Simulation summary

compound  symmetry  system  method  remark  result
tetragonal thallium monosulfide  No. 140  (100) slab, 7.7 Å film  HSE06  -  VBM depth below vacuum 6.30 eV
ScHfRhCo  No. 216  (110) slab, 8.9 Å film  HSE06  -  electronic density of states near the Fermi level (within about 0.2 eV) 0.415 states/eV per atom; spin polarization near the Fermi level 4.30 %; maximum site-projected spin moment 1.736 μB
ordered WSe0.5Te1.5  No. 8  -  r2SCAN+SOC  -  CBM effective mass 0.53 mₑ
Zr4N5  -  thin (100)-oriented layer, about 11 Å thick, with P for the outermost N  LDA  -  WF 4.38 eV
Pt3Sn4  R-3m  -  LAK  -  electronic density of states near the Fermi level (within about 0.4 eV) 0.298 states/eV per atom
MgZrRh  No. 62  -  PET-MAD-S 1.6 (machine-learned potential)  -  ΔEf -0.60 eV per atom
Y8Sb3Te4S  No. 166  Mn-for-Sb substitution, 1 in 6  HSE06  -  electronic density of states near the Fermi level (within about 0.4 eV) 0.343 states/eV per atom
AgZn2GaSe4  No. 121  Sn-for-Ga substitution, 1 in 4  HSE06  -  calculated largest eigenvalue gap in the neighborhood of the Fermi level 1.253 eV; calculated HOMO-LUMO gap 0.000 eV
In6GaBi2  C2/m  (110) surface, 9.3 Å film  HSE06  doubtful: it includes the strain energy of another functional's geometry  surface energy per unit area 0.34 J/m²
zirconium disilicide  No. 11  -  LDA  -  electronic density of states near the Fermi level (within about 0.4 eV) 0.295 states/eV per atom
Ca4O3F2  C2/m  (001) surface, 14.3 Å film  HSE06  -  calculated direct band gap 5.149 eV
PtPdV6Si4  No. 6  -  r2SCAN  -  electronic density of states near the Fermi level (within about 0.4 eV) 0.659 states/eV per atom
Sn2Si5C6Ge  No. 160  B-for-C substitution (site 4 of 6), 1 in 18  PBEsol  doubtful: it relaxed to a cell whose proportions differ from the given one's by over 8%  substitution energy -0.35 eV
LiZr3  I4/mmm  neutral Li-on-Zr antisite (site 2 of 2), 32-atom cell  optB88-vdW  -  electronic density of states near the Fermi level (within about 0.4 eV) 1.058 states/eV per atom
ordered RuGe0.125Si0.875  No. 123  -  HISS  -  electronic density of states near the Fermi level (within about 0.4 eV) 0.114 states/eV per atom
ScZr4In  No. 65  (010) slab, 7.1 Å film  r2SCAN  -  mean nearest-neighbour (NN) spacing 3.096 Å; slab thickness d between the centres of the outermost atoms 4.548 Å; minimum interatomic distance 3.096 Å
CdHg2Zn2Te5  No. 160  -  SevenNet-0 (machine-learned potential)  -  shear modulus (VRH average) 10.54 GPa; Young's modulus (Voigt–Reuss–Hill average) 28.80 GPa; stiffness matrix element C11 50.75 GPa; stiffness matrix element C12 28.22 GPa; stiffness matrix element C13 26.46 GPa; stiffness matrix element C33 59.18 GPa
InGaSSe  No. 31  -  PET-MAD-S 1.6+D3(BJ) (machine-learned potential)  -  softest optical mode frequency at q = 0 (negative if unstable) 47.70 cm⁻¹
ScPd2In7  No. 139  (100) slab, 6.8 Å film  HSE06  doubtful: it includes the strain energy of another functional's geometry  surface energy per unit area 0.86 J/m²
Fe5Ge3  No. 15  Mo-for-Fe substitution (site 1 of 3), 1 in 20  PBEsol  -  electronic density of states near the Fermi level (within about 0.4 eV) 0.935 states/eV per atom; spin polarization near the Fermi level -34.26 %; cell spin magnetic moment 31.6 μB; maximum site-projected spin moment 2.203 μB
Hf5Ru4Ni  No. 123  -  r2SCAN+rVV10  -  cell volume per atom 16.5 A^3/atom
In6GaAs2Sb5  Cm  neutral Sb-on-As antisite (next to 1 Ga and 3 In), 42-atom cell, from the pure elements  r2SCAN  -  formation enthalpy 0.25 eV
MgLaSn  No. 129  (100) slab, 9.2 Å film  HISS  -  WF 3.47 eV
TeAsCl  No. 156  -  r2SCAN+D3(BJ)  -  cell volume per atom 26.7 A^3/atom